Simulation summary

cubic indium aluminum phosphide InAl₃P₄ [#215], sodium atom occupying an aluminum lattice site (Na_Al), ordered alloy by HSE06 → nearest-neighbour distance d_NN of Na (neighbour: P), charge -1 2.62 Å, Na off-site displacement, q = -1 0.19 Å, nearest-neighbour distance d_NN of Na (neighbour: P), charge -2 2.61 Å, Na off-site displacement, q = -2 0.03 Å